Formula  Symmetry  System  Theory  Remark  Result
Al$_{2}$InP$_{3}$  Cc, #9  -  DFT (r2SCAN)  -  κ$_{ph}$,a (300 K, r2SCAN BTE) 25.32 W/m·K; r2SCAN lattice thermal conductivity κ$_{L}$ in the b direction at 300 K from the phonon Boltzmann equation 21.62 W/m·K; lattice contribution to the c-axis thermal conductivity at 300 K from Boltzmann transport theory at the r2SCAN level 26.09 W/m·K; Λ at κ$_{cum}$/κ$_{L}$ = 0.5 (r2SCAN phonon BTE, 300 K) 537.9 nm; Tr(κ$_{L}$)/3 of the isotopically pure material at 300 K (BTE, r2SCAN functional) 24.36 W/m·K; four-phonon scattering rate of heat-carrying phonons normalized to their total rate at 300 K (Boltzmann equation, r2SCAN functional) 6.0 %
Ti2TaCo  P4/mmm  -  r2SCAN+rVV10  -  total magnetic moment per atom 0.2 μB per atom
SnHgCu$_{2}$SeS$_{3}$  Cm, #8  temperature: 300  Boltzmann equation in PBEsol  without scattering by electrons  PBEsol-BTE ⟨κ$_{lat}$⟩ at 300 K 2.20 W/m·K; PBEsol Boltzmann-transport lattice thermal conductivity κ$_{l}$ along the lowest-κ direction at 300 K 1.67 W/m·K; ratio of κ$_{ph}$ in the most conductive direction to that in the least conductive (300 K, Boltzmann equation, PBEsol) 1.49
ZnIn4P4S  R3m  -  DD-RSH-CAM with spin-orbit coupling  -  computed band-gap energy 1.4 eV
Be$_{3}$Si$_{9}$B$_{36}$C  R3m, #160  -  r2SCAN, for one domain at 0 K  -  absolute value of the piezoelectric charge constant d$_{33}$ along the c axis 0.4 pC/N
CdAuPd$_{4}$  C2/m, #12  -  DFT (r2SCAN)  -  formation energy per atom -0.2 eV/atom
ZnCd$_{4}$Se$_{5}$  R3m, #160  -  r2SCAN's bands fitted to HSE06's (with spin-orbit coupling)  -  band-gap energy of the bands employed, from HSE06 with spin-orbit coupling (SOC) 1.41 eV
Nb5Ir  Cmmm  -  the bands' velocities (r2SCAN, with PBEsol's spin-orbit correction)  -  r2SCAN plasma energy including any spin-orbit correction 5.48 eV
ScCrB$_{2}$O$_{6}$  R-3, #148  -  r2SCAN, with HSE06's ε∞  -  ε(0) 10
As2Se2S  C2/m  -  r2SCAN+rVV10  -  theoretical density 4.76 g/cm3; decomposition energy (negative if stable) 36 meV atom⁻¹; E$_{coh}$ per atom 3.04 eV/atom
Ca$_{4}$OF$_{6}$  P4$_{2}$/nmc, #137  -  Boltzmann equation in r2SCAN  -  off-diagonal fraction κ$_{OD}$/κ$_{L}$ at 300 K (BTE, r2SCAN) 12.60 %; max/min LTC anisotropy at 300 K (DFT-r2SCAN + BTE) 1.03; smallest principal value of the lattice thermal conductivity tensor at 300 K from the Boltzmann transport equation with r²SCAN 5.69 W/m·K; mean relative phonon linewidth at 300 K (BTE, r2SCAN) 2.19 %; κ$_{l}$,avg at T = 300 K (r²SCAN) 5.79 W/m·K
Co$_{3}$Fe$_{2}$Si  Cmmm, #65  -  DFT (r2SCAN)  -  cell volume per atom 11 Å^3/atom